* C3H6N8 (#2), at 0.5 GPa: DFT-LDA (remark: doubtful) electron effective mass m* 4.24 m_e
* Pb3 S5 Zn2 (#119): LAK electron effective mass m* 1.07 m_e
* Cd1 Cs1 Fe1 H6 Rb1 (#156), on the lattice of CsRbMgFeH6: DFT-LDA electron effective mass m* 1.64 m_e
* Be2 N3 P1 (#36): r2SCAN meta-GGA electron effective mass m* 0.56 m_e
* O8 Pb1 Rb2 Se2 (#166): OFR2 electron effective mass m* 0.61 m_e
* As2 Ba3 Bi1 Na3 (#189): DFT-LDA electron effective mass m* 0.09 m_e
* As2 Cd2 O7 (#2), on the lattice of Mg2As2O7: DFT (PBEsol) electron effective mass m* 0.30 m_e
* cinnabar-type HgSe (#154), on the lattice of HgS: TASK electron effective mass m* 0.36 m_e [observed: unstrained HgSe (zinc blende, F-43m): electron mass 0.03 m_e]
* Cu2 Lu2 Pb1 S6 Sr1 (#38), -0.75% uniaxial strain along [100]: DFT (PBEsol) electron effective mass m* 0.63 m_e
* Ag3AsS4 (Pmn21), +2% biaxial strain in the (100) plane, other dimensions held: HSE06 hybrid DFT electron effective mass m* 0.21 m_e
* Hg1 Pb3 Se4 (#1): r2SCAN meta-GGA electron effective mass m* 0.28 m_e
* fergusonite YNbO4 (C2/c): r2SCAN meta-GGA (remark: doubtful) electron effective mass m* 1.62 m_e